Computed values

RuTi (#221), in the RuAl lattice
functional: LDA+SOC
DOS within ~0.2 eV of E_F: 0.258 states/eV per atom
mean magnitude of the group velocity on the Fermi surface: 7.778 10⁵ m/s

PdCo3GeSi3 (R3), +2% biaxial strain in the (0001) plane, other dimensions held
functional: GGA-PBEsol
DOS within ~0.2 eV of E_F: 0.449 states/eV per atom